RuSi2 (Cmce, no. 64) was studied in r2SCAN with spin–orbit coupling (remark: The undoped crystal's own electrons and holes change the coefficient by 10 μV/K or more up to 10¹⁸ per cm³ at 900 K, and the second set's often at heavier doping and lower temperature too. Those values hang on the gap, and on giving electrons and holes the same relaxation time. HSE06 gives these bands a gap of 1.13 eV), where its undoped Seebeck coefficient (600 K) equals 532 μV/K and its undoped Seebeck coefficient (900 K) equals 368 μV/K.

Within r2SCAN, the inner-shell 2p electrons of Cu atoms in stannite copper manganese tin sulfide (reference: copper, in space group 225) is found to have a binding energy from the valence band top of 932.18 eV, a binding energy shift of -0.52 eV, an initial state part of the shift of -1.35 eV and a screening part of the shift of 0.83 eV.

Electrons in AgAlSe2 (P-4m2) was studied in r2SCAN with spin–orbit coupling, where its highest power factor over relaxation time (300 K) equals 1.6 ×10¹⁰ W/(m K² s), its highest power factor over relaxation time (600 K) equals 4.5 ×10¹⁰ W/(m K² s) and its highest power factor over relaxation time (900 K) equals 8.0 ×10¹⁰ W/(m K² s).

Within r2SCAN, AgBSe2 (I-42d) is found to have a powder d of 21.4 pm/V, a largest d with pump and harmonic polarised alike of 29.2 pm/V and a Miller ratio of 0.060 pm/V.

Mg2FeTaO6 (R3) (at 300 K) was studied in r2SCAN+U, where its lattice thermal conductivity within one 100 nm grain (a) equals 4.4 W/(m K), its lattice thermal conductivity within one 100 nm grain (b) equals 4.4 W/(m K) and its lattice thermal conductivity within one 100 nm grain (c) equals 4.2 W/(m K).

SrAgRhF6 (P312) was studied in r2SCAN, where its mean electronic permittivity equals 2.54.

Ca4MgSi2N6 (Fddd) was studied in r2SCAN, where its highest phonon frequency equals 960 cm-1, its highest longitudinal phonon frequency at gamma equals 960 cm-1, its mean phonon frequency equals 402 cm-1, its Debye temperature of the mean phonon frequency equals 772 K, its widest phonon gap equals 79 cm-1 and its zero point energy equals 74.8 meV/atom.

Ba2CeSbO6 (C2/m, no. 12) (T = 300 K) was studied in r2SCAN+U, where its median free path (heat carriers) equals 3.0 nm, its median speed (heat carriers) equals 2.2 km/s and its median lifetime (heat carriers) equals 1.7 ps.